crystal, case, method, remark, result
formation of neutral [Pb(C₂O₄)(H₂O)₂] and H⁺ from the [Pb(C₂HO₄)(H₂O)₂]⁺ cation in water, "ligand, in any protonation state: oxalate", DLPNO-CCSD(T)/CBS//B3LYP-D4 plus ωB97M-V/SMD solvation with no outer waters and a literature proton hydration energy, the same calculation in ωB97M-V/SMD missed its lab check; the method's mean absolute error on like measurements is 4.4 log units, acidity constant pK_a at 25 °C -1.2
silicon-I, "platinum–gallium complex (Pt_Si–Ga_Si), most stable configuration of each charge state", DD-r²SCAN, the spin is unsure, "minimum eigenvalue of the elastic dipole tensor P(q = -1), electron chemical potential at the VBM (positive for a defect that expands the host) -6.0 eV; intermediate principal component of the defect elastic dipole in charge state -1, Fermi energy at the valence-band maximum, positive for a defect that expands the host -4.0 eV; largest principal elastic dipole component, q = -1, Fermi level referenced to and set at the VBM (positive sign for lattice dilation) 12.0 eV"
unsupported (111) nanosheet comprising 6 cationic layers of orthorhombic Pca21-ZrO₂, "Ps ∥ c, OH⁻-covered positive face and H⁺-covered negative face (1 each), 2 Al on Zr and 1 V_O per 46 Å² cell, dopants in the surface cation layer under the OH⁻", r²SCAN+rVV10, this method missed its lab check; includes a lasting rearrangement of the host, segregation energy E_seg relative to the slab centre (negative = favourable) -0.769 eV per Al
amorphous SiO2 with 4.1 OH per nm², "band of the antisymmetric deformation of CH3 bonded to C (mixed with the bend of CH bonded to two C and Ru; 3 modes per cell) at the reacting site before the step O-H* + O-Ru(EtCp)* → (O)2Ru* + EtCpH (earlier: Ru(EtCp)(dmpd) binds at O-H and loses dmpd as Hdmpd; dmpd = 2,4-dimethylpentadienyl), 1.5 nm² cell", rev-vdW-DF2, "such values missed their lab check in r2SCAN+rVV10; one small patch, and a learned potential made the glass", intensity-weighted mean harmonic frequency 1449 cm⁻¹
bare α-Al2O3(0001), "reaction Zr(NEtMe)4 → Zr(NEtMe)3* + NEtMe* (dissociative adsorption), calculated in a cell of 1.37 square nanometers", r²SCAN+rVV10, this method missed its lab check on barriers, energy barrier relative to the adsorbed reactants 0.72 eV; energy of the transition state with respect to the infinitely separated reactants -5.83 eV; reverse activation energy 0.05 eV
HI adsorbed on Ru(0001) precovered with 1.3 PhEt per nm², "1.59 nm² cell, PhEt: ethylbenzene", optB88-vdW//rev-vdW-DF2, the same calculation in rev-vdW-DF2 missed its lab check on clean surfaces, adsorption energy (negative values indicate binding) -0.76 eV
amorphous InGaZnO₄ with 6.9 OH/nm², "reaction O-H* + O-GaEt2* → (O)2GaEt* + C2H6 (later ligand exchange; following O-H* + GaEt3 → O-GaEt2* + C2H6; the grafted Ga is bonded to two O of the surface), cell cross-section 1.16 nm² parallel to the surface", r²SCAN+rVV10, one patch of a glass that a learned potential made, transition-state Bader charge of the reacting O atom -1.27 e; transition-state Bader charge of the reacting H atom 0.38 e; transition-state Bader charge of the reacting Ga atom 1.60 e; transition-state Bader charge of the reacting C atom -0.40 e
breaking of the silicon-silicon bond in SiH₂(SiH₃)-SiH₃ (a molecular model of silicon) by the F⁻ ion in water, "associative pathway, 2 additional explicit waters, etchant concentration 1 mol/L", ωB97M-V/SMD//B3LYP-D4, this method missed its lab check, "relative electronic energy of the pre-reactive complex (separated reactants set to zero) -26.0 kJ/mol; electronic energy of the first transition state (Si-F bond formation) relative to the separated reactants -4.9 kJ/mol; electronic energy of adduct IM1 with respect to the separated reactants -16.0 kJ/mol; electronic energy change from the isolated reactants to the second intermediate (bond cleaved, center bearing a new group) 23.1 kJ/mol; electronic energy of transition state 3, in which Si-O forms and one H is transferred, measured from the separated reactants 36.8 kJ/mol; electronic energy of the exit-channel complex relative to the separated-reactant asymptote -92.7 kJ/mol"
non-crystalline In-Zn oxide of metal composition In:Zn = 1:5, "O atom (neighbours Zn at 1.89 Å (which has 4 O), Zn at 1.95 Å (4 O), Zn at 1.98 Å (4 O), Zn at 2.05 Å (4 O); 3.9 Å from the defect) at an O vacancy (charge +2; the missing O was bonded to 2 In and 2 Zn; nearest metals In at 2.2 Å, Zn at 2.2 Å, In at 2.4 Å, Zn at 2.5 Å and Zn at 3.2 Å), spectral broadening 1 eV, measured ZnO peak used as the energy calibration standard", LAK with a full core hole on r²SCAN geometries, such values missed their lab check; a learned potential made the glass; the structure isn't a minimum in HSE06, oxygen K-edge photoabsorption onset (defined by σ reaching 0.25 Mb) 531.89 eV; absorption-weighted mean photon energy ⟨E⟩ at the O K edge from 528 to 548 eV 538.68 eV; O K-edge XANES peak energy (peak 1 of 2) 535.4 eV; position of the 2nd of 2 oxygen K-edge absorption peaks 544.0 eV
the reaction Al(N(CH3)2)3* → Al(N(CH3)2)2* + N(CH3)2* on Al/Sc-terminated Al3Sc(111) precovered with 2.0 Me-amd per nm², "2.03 nm² cell, Me-amd: N,N'-dimethylacetamidinate", harmonic transition-state theory on r²SCAN+rVV10//rev-vdW-DF2, "the same calculation in rev-vdW-DF2 missed its lab check on clean surfaces' barriers; may be too fast, as any rise to the separated fragments isn't counted", log10 k_fwd (s⁻¹) at 200 °C 5.9; log10 k_fwd (s⁻¹) at 300 °C 7.1; log10 k_fwd (s⁻¹) at 400 °C 8.0; log10 of the unblocked reaction probability per gas-surface encounter at 300 °C (no blocking by the layer) 0.0
non-crystalline In-Ga oxide of metal composition In:Ga = 2:1, "O atom (bonded to 3 In and 1 Ga; to 2 In and 1 Ga without the defect; 3.31 Å from the defect) at an O vacancy holding one H (charge -1; as H on metal; the missing O was bonded to 2 In and 1 Ga; nearest metals In at 1.9 Å, In at 2.0 Å, Ga at 2.8 Å, In at 3.4 Å and In at 3.4 Å)", HSE06 on r²SCAN geometries, "such values missed their lab check; a learned potential made the glass; it may ionize in a larger cell; metals trap two of the electrons, and in HSE06 such forms are almost never as stable as charge +1; includes a lasting rearrangement of the glass", oxygen-17 quadrupolar coupling C_Q -4.69 MHz
am-Ga₂O₃, hydroxyl's O at interstitial H (charge +1), LAK ΔSCF on r²SCAN geometries, a learned potential made the glass; some sites include a lasting rearrangement of the glass, "intersite spread in the chemical shift of the O 1s photoelectron binding energy (1σ, 31 sites) 0.35 eV"